{"compound": "Bi2In2Se5", "space_group": "P-3m1, no. 164", "method": "rVV10", "lowest zone-center optical phonon frequency (negative if imaginary) [1/cm]": -42.47}
{"compound": "CaLaZnNbO6", "space_group": "P1", "method": "r2SCAN", "lowest zone-center optical phonon frequency (negative if imaginary) [1/cm]": 55.77, "orientationally averaged electronic relative permittivity εr,∞": 4.699, "mean long-wavelength refractive index": 2.168}
{"compound": "ScGaN2", "space_group": "Cm", "system": "+2% uniaxial strain along [010], other dimensions held", "method": "HSE06", "lowest zone-center optical phonon frequency (negative if imaginary) [1/cm]": 135.9}
{"compound": "NbO", "space_group": "Pm-3m, no. 221", "system": "+1% uniaxial strain parallel to [111]", "method": "HSE06", "lowest zone-center optical phonon frequency (negative if imaginary) [1/cm]": 135.1}
{"compound": "AuCsF6", "space_group": "R-3m, no. 166", "system": "-1% (0001) biaxial strain", "method": "PBE0-1/3+SOC", "lowest zone-center optical phonon frequency (negative if imaginary) [1/cm]": -27.48}
{"compound": "Ba2CuPd", "space_group": "R3m, no. 160", "method": "MACE-MPA-0 (machine-learned potential)", "lowest zone-center optical phonon frequency (negative if imaginary) [1/cm]": 47.39}
{"compound": "GaAl2Sb3", "space_group": "P31m", "method": "PBEsol", "lowest zone-center optical phonon frequency (negative if imaginary) [1/cm]": 41.57, "isotropic average of the lattice thermal conductivity tensor at 300 K [W/m-K]": 26.93, "lattice thermal conductivity perpendicular to the c axis at 300 K [W/m-K]": 26.30, "lattice contribution to the c-axis thermal conductivity at 300 K [W/m-K]": 28.19, "κl,avg (300 K, no isotope scattering) [W/m-K]": 27.45}
{"compound": "B20 MnSi", "space_group": "P213, no. 198", "method": "MACE-MPA-0 (machine-learned potential)", "lowest zone-center optical phonon frequency (negative if imaginary) [1/cm]": 172.9}
{"compound": "CuRh2Sn", "space_group": "P4/mmm, no. 123", "method": "HSE06", "lowest zone-center optical phonon frequency (negative if imaginary) [1/cm]": 82.16}
{"compound": "IrInO4", "space_group": "P21/c", "method": "PBEsol", "lowest zone-center optical phonon frequency (negative if imaginary) [1/cm]": 96.08}
{"compound": "c-S2Ti", "method": "PBEsol", "lowest zone-center optical phonon frequency (negative if imaginary) [1/cm]": 76.16}
{"compound": "Al2MoTi3", "space_group": "P-3m1, no. 164", "method": "HSE06", "lowest zone-center optical phonon frequency (negative if imaginary) [1/cm]": 151.1}
{"compound": "Y2Mn2FeCoGe4", "space_group": "C222", "method": "MACE-MPA-0 (machine-learned potential)", "lowest zone-center optical phonon frequency (negative if imaginary) [1/cm]": 36.26}
{"compound": "BiCd2Li2P", "space_group": "R3m, no. 160", "method": "PBEsol", "lowest zone-center optical phonon frequency (negative if imaginary) [1/cm]": 39.27}
{"compound": "KLiNaTe4V", "space_group": "I-4, no. 82", "method": "r2SCAN", "lowest zone-center optical phonon frequency (negative if imaginary) [1/cm]": 33.90}
{"compound": "InGa4P4Sb", "space_group": "R3m", "system": "+4.5% shear strain between [11-20] and [1-100]", "method": "PBEsol", "lowest zone-center optical phonon frequency (negative if imaginary) [1/cm]": 36.02}
{"compound": "WFe5", "space_group": "P-62m", "method": "SevenNet-0 (machine-learned potential)", "lowest zone-center optical phonon frequency (negative if imaginary) [1/cm]": 108.5}
{"compound": "Ca2O3Sr", "space_group": "P-3m1, no. 164", "system": "under 6 GPa", "method": "LDA", "lowest zone-center optical phonon frequency (negative if imaginary) [1/cm]": 134.8, "orientationally averaged electronic relative permittivity εr,∞": 3.939, "mean long-wavelength refractive index": 1.985, "signed birefringence (nε − nω)": 0.003}
{"compound": "GaVO4", "space_group": "P2/c", "system": "on the lattice of GaTaO4", "method": "HSE06", "lowest zone-center optical phonon frequency (negative if imaginary) [1/cm]": -90.04}
{"compound": "AgHfZn2", "space_group": "Fm-3m, no. 225", "method": "PET-OMat-S (machine-learned potential)", "lowest zone-center optical phonon frequency (negative if imaginary) [1/cm]": 106.4}
{"compound": "double perovskite Cl6Cs2InNa", "system": "at the lattice parameters of Cs2AgInCl6", "method": "PBEsol", "lowest zone-center optical phonon frequency (negative if imaginary) [1/cm]": 26.77}
{"compound": "AgCs3K2Sb2", "space_group": "R-3m, no. 166", "system": "-1.5% (0001) biaxial strain", "method": "HSE06", "lowest zone-center optical phonon frequency (negative if imaginary) [1/cm]": 36.08}
{"compound": "Ruddlesden-Popper Ba2O4Sn", "space_group": "I4/mmm, no. 139", "system": "+4.5% [001]/[100] shear strain", "method": "rigid-ion Morse (force field)", "lowest zone-center optical phonon frequency (negative if imaginary) [1/cm]": 86.40}
{"compound": "SnGe6Si", "space_group": "I-4", "system": "+3% biaxial strain in the (001) plane", "method": "SevenNet-0 (machine-learned potential)", "lowest zone-center optical phonon frequency (negative if imaginary) [1/cm]": 63.65}
{"compound": "BaSi2", "space_group": "P4332", "system": "+2% biaxial strain in the (111) plane", "method": "r2SCAN", "lowest zone-center optical phonon frequency (negative if imaginary) [1/cm]": 53.94}
{"compound": "Ca2CuO4Zn", "space_group": "P4/mmm, no. 123", "method": "r2SCAN", "lowest zone-center optical phonon frequency (negative if imaginary) [1/cm]": -104.8}
{"compound": "CaNiMnGe2", "space_group": "I-4m2", "method": "PET-OMat-S (machine-learned potential)", "lowest zone-center optical phonon frequency (negative if imaginary) [1/cm]": 105.5}
{"compound": "Al2In3N4Sb", "space_group": "R3m, no. 160", "method": "r2SCAN", "lowest zone-center optical phonon frequency (negative if imaginary) [1/cm]": 23.36}
{"compound": "Cu3O", "space_group": "P6322, no. 182", "system": "at the lattice parameters of Cu3N", "method": "HSE06", "lowest zone-center optical phonon frequency (negative if imaginary) [1/cm]": -108.7}
{"compound": "NbRh2Al3", "space_group": "P4/mmm", "system": "+2% biaxial strain in the (001) plane", "method": "LDA", "lowest zone-center optical phonon frequency (negative if imaginary) [1/cm]": 112.5}
{"compound": "SrNiSnGe2", "space_group": "I4mm", "method": "PBEsol", "lowest zone-center optical phonon frequency (negative if imaginary) [1/cm]": 81.18, "ab-plane electron-phonon resistivity at 300 K [μΩ cm]": 15.00, "phonon resistivity ρph parallel to c at T = 300 K [μΩ cm]": 25.88, "electron-phonon coupling constant λ": 0.386, "electronic mean free path ℓ at 300 K [nm]": 8.785}
{"compound": "NiIn2", "space_group": "Fm-3m", "system": "+2% biaxial strain in the (001) plane", "method": "BLYP", "lowest zone-center optical phonon frequency (negative if imaginary) [1/cm]": 104.1}